RPBE ΔSCF on r2SCAN+rVV10 geometries run on bare Mo(110), C atom (bonded to H and 2 C, and to Mo of the surface; C-C 1.43 to 1.45 Å, C-surface Mo 2.53 Å; one of 3 alike) of intact adsorbed benzaldehyde, coverage 0.89 per nm² (remark: its lab check passed, but had no case like this) finished: BE(C 1s) relative to the Fermi edge with single-line experimental calibration = 284.61 eV
PBEsol ΔSCF on r2SCAN+rVV10 geometries run on amorphous SiO2 with a surface OH density of 4.1 nm⁻², C atom (in C7H9O2Si; bonded to 2 C and Si) of the adsorbed product of the step O-SiPh(OMe)2* + H2O → O-SiPh(OH)(OMe)* + MeOH (earlier: SiPh(OMe)3 binds at O-H and loses OMe as MeOH), at a coverage of 0.69/nm² (remark: its lab check passed, but had no case like this; one small patch, and a learned potential made the glass; the surface is metastable, as it has a lower form; the product may have lower forms) finished: carbon 1s ionisation energy referred to the adsorbate-free surface's vacuum level after calibration against a single measured line = 289.71 eV